Calculated properties

Crystal	Symmetry	Method	DD-r²SCANH direct–fundamental gap difference Eg,dir − Eg [eV]
tetragonal MgZrN2	No. 141	DD-r²SCANH with spin-orbit coupling	0.00
monoclinic ZCTC (CdZn(SCN)4)	No. 5	DD-r²SCANH with spin-orbit coupling	0.00
tetragonal Cu2ZnCl4	No. 121	DD-r²SCANH with spin-orbit coupling	0.00
orthorhombic NaIOF2	No. 63	DD-r²SCANH with spin-orbit coupling	0.14
cubic indium zinc sulfide	No. 227	DD-r²SCANH with spin-orbit coupling	0.10
orthorhombic indium monobromide (InBr)	No. 63	DD-r²SCANH with spin-orbit coupling	0.40
hexagonal bismuth trichloride (BiCl3)	No. 176	DD-r²SCANH with spin-orbit coupling	0.26
tetragonal CsCuMoS4	No. 82	DD-r²SCANH with spin-orbit coupling	0.33